crystal & space group & system & theory & remark & result \\
\hline
trigonal GeBi₃SbTe₇ & P3m1 & - & r²SCAN+rVV10 & - & directionally averaged hole effective mass (harmonic mean) 0.087 m0 \\
alpha-manganese telluride & P6₃/mmc & -3% (0001) biaxial strain, out-of-plane dimension fixed & PET-OMat-S (machine-learned potential) & doubtful: it relaxed to a cell whose proportions differ from the given one's by over 8% & elastic strain energy 12.60 meV per atom; half-trace of the in-plane stress tensor (compression negative) -2.931 GPa \\
monoclinic Cr₂As₂O₇ & C2/m & - & DFT (r2SCAN) & - & maximum atom-resolved spin moment 3.710 μB \\
TiSnSi2O8 & P3 & P3 order with 50% unlike pairs & rigid-ion Morse (force field) & - & volume per atom 20 Å³/atom \\
Fe2PtPd & Pmm2 & on the lattice of Fe2PtNi & PW91 & - & electronic DOS in a window of about ±0.4 eV centered on the Fermi energy 0.824 states/eV per atom; near-EF spin polarization -24.05 %; maximum atom-resolved spin moment 2.905 μB \\
orthorhombic RhCu₃ & Cmmm & (001) plane strained biaxially by +1.5% & DFT (LDA) & - & electronic DOS in a window of about ±0.2 eV centered on the Fermi energy 0.731 states/eV per atom; average electron speed at the Fermi level 3.837 10⁵ m/s \\
TiSiO4 & P2 & +3% biaxial strain in the (010) plane & DFT-PBE & - & volume per atom 17 Å³/atom \\
rhombohedral KRbSn₂O₃ & R-3m & (0001) plane strained biaxially by +1.6% & DFT (LDA) & doubtful & relative permittivity εr (electronic contribution, averaged over directions) 5.507 \\
L11 PtCu & R-3m & - & DFT-PBE & doubtful & electronic DOS in a window of about ±0.2 eV centered on the Fermi energy 0.434 states/eV per atom \\
SnSi3CGe3 & Cm & -1.5% biaxial strain in the (001) plane & GFN1-xTB (tight binding) & - & elastic strain energy 3.931 meV per atom; half-trace of the in-plane stress tensor (compression negative) -2.047 GPa \\
orthorhombic Li₂Co₂Ge₂O₇ & Ama2 & - & PBE+U & - & maximum atom-resolved spin moment 2.680 μB \\
monoclinic ZrSi₃O₈ & P2/m & - & rSCAN & doubtful: it includes the strain energy of another functional's geometry & formation energy -3.0 eV per atom \\